With r2SCAN+rVV10, we obtain for tetragonal V3O6(AsO4) [P-4m2] a volume of 12.3 Å³ per atom.
Calculations on tetragonal BaMgI4 [I4_1/a] with r2SCAN+rVV10 yield a volume of 41.9 Å³ per atom.
Calculations on rhombohedral Dy6OsO12 [R-3] with r2SCAN+rVV10 yield a volume of 13.3 Å³ per atom.
Calculations on rhombohedral Sc3ZrC2NHF [R3m] with r2SCAN yield a volume of 11.9 Å³ per atom.
With r2SCAN, we obtain for hexagonal ErZnIn [P6_3mc] a volume of 21.9 Å³ per atom.
Calculations on triclinic NaMg6AlGe3O13(OH)F [P-1] with r2SCAN yield a volume of 11.0 Å³ per atom.
With r2SCAN+rVV10, we obtain for monoclinic GeSeS [P2_1/c] a volume of 26.1 Å³ per atom.
Calculations on Nd(OH)3 [P63/m] with r2SCAN+rVV10 yield a volume of 9.4 Å³ per atom.
With r2SCAN, we obtain for triclinic Ta48Ge15Se [P1] a volume of 17.2 Å³ per atom.
Calculations on Ba2SrAl2As2P2 [C2/c] with r2SCAN yield a volume of 27.7 Å³ per atom.
With r2SCAN, we obtain for cubic Nb24O25 [Pm-3m] a volume of 12.4 Å³ per atom.
With r2SCAN+rVV10, we obtain for Cs2ZnZrSe4 [Fddd] a volume of 35.2 Å³ per atom.